Computed values

r2SCAN gives SrZn5 (space group P6/mmm) (r2SCAN structure) a product of bulk resistivity and electron mean free path for current along a, with constant mean free path of 13.3 ×10⁻¹⁶ Ω m², a ρ₀λ product along c (constant mean free path approximation) of 10.9 ×10⁻¹⁶ Ω m² and a product of bulk resistivity and electron mean free path ρ_0λ (constant λ, conductivity averaged over directions) of 12.4 ×10⁻¹⁶ Ω m².